crystal  system  method  remark  q (E_VBM ≤ EF ≤ E_CBM, Si0.25Ge0.75) [e]
regular Si-Si bond near the SiO2/relaxed Si0.25Ge0.75(001) interface  0.7 Å into the Si0.25Ge0.75 from interface 2, at a site bonded to 2 Ge + 1 O + 1 Si  r2SCAN  one site in one model; shallow levels aren't counted  0.00